Calculated properties

* Ga6PSb2As3 (space group P1): PBE0-1/3 energy of mixing from Ga6PAs5 and Ga6PSb5 in the C2 structure 16.59 meV/atom